Computed values

BaCa₂Zn₂CdSn (R3m) by r2SCAN meta-GGA -> electronic density of states near the Fermi level (within about 0.2 eV) 0.628 states/eV per atom, G_VRH 18.32 GPa, Hill-averaged Young's modulus 46.11 GPa, C11 69.61 GPa, C12 22.36 GPa, C13 21.06 GPa
SrBi₂O₆ (P3̄1m), uniaxially strained by +1% along [112̄0] by HSE06 hybrid DFT -> computed band gap 2.65 eV [lab value: unstrained SrBi2O6 (PbSb2O6 type, P-31m): band gap = 1.93 eV]
Co₂Pt₂Ni₃ (R3̄m), uniaxially strained by -3.6% along [11̄00] by EAM (force field) -> E(ε) − E(0) 7.781 meV per atom, axial stress under uniaxial loading (tensile positive) -5.516 GPa
Sr₄Au₃Sb (I4/mmm), (001)-plane biaxial strain: -1% by r²SCAN+SOC -> electronic density of states near the Fermi level (within about 0.2 eV) 0.475 states/eV per atom, E(ε) − E(0) 1.499 meV per atom, mean in-plane stress (negative in compression) -0.819 GPa
C₇H₁₁NO₄ (P2₁), at a pressure of 2 GPa by DD-r²SCANH -> computed band gap 8.27 eV
stannite Cu₂HgSiTe₄ (I4̄2m), uniaxially strained by -1% along [100] by HSE06 hybrid DFT -> lattice constant c 11.97 angstrom, ρ 6.392 g/cc, mean distance to the closest neighbouring atom 2.589 angstrom, shortest Cu–neighbor distance in the first coordination shell 2.589 angstrom, maximum distance from Cu to its first-shell neighbors 2.590 angstrom, average lateral strain 0.379 % [lab value: unstrained Cu2HgSiTe4 (stannite, I-42m): density = 6.551 g/cm³ (300 K, X-ray); unstrained Cu2HgSiTe4 (tetragonal, I-42m): a = 6.092, c = 11.831 Å]
1T-niobium diselenide (P3̄m1) by r²SCAN+D3(BJ) -> electronic density of states near the Fermi level (within about 0.2 eV) 0.593 states/eV per atom, average Fermi velocity 4.600 10⁵ m/s
Sr₂Bi₂O₂Se₃ (C2/m), (001)-plane biaxial strain: +3% by r2SCAN meta-GGA -> E(ε) − E(0) 11.37 meV per atom, mean in-plane stress (negative in compression) 2.350 GPa
Co5In2Ni (R3m), +2% biaxial strain in the (10-10) plane, other dimensions held by HSE06 hybrid DFT -> computed band gap 0.00 eV
BaCdPCl (R3m) by DFT-LDA (remark: doubtful: it includes the strain energy of another functional's geometry) -> enthalpy of formation -1.19 eV/atom
Co₂InGe (Fm3̄m) by DFT (PBEsol) -> C12 127.4 GPa, C44 3.87 GPa, maximum atom-resolved spin moment 0.695 μB, Poisson's ratio from the Hill-averaged bulk and shear moduli 0.457
MnIrCoAl (P4/nmm), uniaxially strained by +1.6% along [001] by DFT (PBEsol) (remark: doubtful) -> MCA energy (positive for easy-axis anisotropy) 0.352 meV per atom, MCA energy density (+ easy axis, − easy plane) 4.498 MJ/m³
indium selenoiodide (P3m1), same cell size and shape as InSeBr by DFT-LDA -> harmonic mean of the directional hole effective masses 0.435 m_0
strontium nitride chloride (Fd3̄m) by vdW-DF-cx (remark: doubtful: it includes the strain energy of another functional's geometry) -> enthalpy of formation -1.84 eV/atom
RuF2Cl2 (Cmmm), on the lattice of RuF2Br2 by PBEsol+DMFT -> largest persistent d-electron local moment in the paramagnet 1.855 μB, max. instantaneous d moment 2.188 μB
Mg₃BeN₂O (P4/mmm) by r2SCAN meta-GGA -> enthalpy of formation -1.49 eV/atom
TiNb2Pb (P42/mmc) by HSE06 hybrid DFT (remark: doubtful: the cell is unstable against strain in DFT) -> bulk modulus B0 150 GPa
NiCo₃Ge₃Si (R3) by r²SCAN+rVV10 -> volume 11.6 Å³/atom
Na₃NO₃Se (R3c), same cell size and shape as Ag₃NO₃Se by DFT (PBEsol) -> computed band gap 2.45 eV
GaBiS (C2/m) by HSE06+D3 -> shortest Bi–neighbor distance in the first coordination shell 2.689 angstrom, maximum distance from Bi to its first-shell neighbors 2.971 angstrom
V₂WSi₆ (C222), uniaxially strained by -2% along [001] by HSE06 hybrid DFT -> electronic density of states near the Fermi level (within about 0.2 eV) 0.225 states/eV per atom, axial stress under uniaxial loading (tensile positive) -10.23 GPa
sodium orthotantalate (I4̄2m) by SCAN -> computed band gap 4.24 eV
copper thiochromite (I4₁/amd), (001)-plane biaxial strain: -1% by DFT (PBEsol) -> total magnetic moment per atom 0.72 Bohr magnetons per atom [lab value: unstrained CuCr2S4 (spinel, Fd-3m): saturation moment per atom = 0.71 μB]
Fe₄IrIn₅ (P4/mmm) by PBEsol+SOC (remark: doubtful: the average over energy may be far from the value at the Fermi level itself, and can even change the other way) -> electronic density of states near the Fermi level (within about 0.2 eV) 1.071 states/eV per atom
Zn₇Cu (Fmmm), (010)-plane biaxial strain: -3% by HSE06 hybrid DFT -> mean in-plane stress (negative in compression) -1.564 GPa
ZnIn₂GeO₆ (R3) by G0W0+BSE -> n_BSE(589 nm) 2.107
Ti₅Co₄Pt (P4/mmm) by DFT (PBEsol) -> volume 13.1 Å³/atom
GaVS4 (Pnc2) by DFT (PBEsol) (remark: without LO-TO splitting) -> highest phonon wavenumber at q = 0 (without LO–TO splitting) 388 cm^-1
SrLaAgZn (Pm) by r²SCAN+SOC -> computed band gap 0.00 eV
BaCuSO (Pmmm), uniaxially strained by -0.75% along [001] by AM05 -> volume 19.9 Å³/atom
CaIrAu (Imma) by HISS -> volume 19.3 Å³/atom
Cd6S5Te (R3), at 4.5 GPa by HSE06 hybrid DFT -> computed band gap 2.08 eV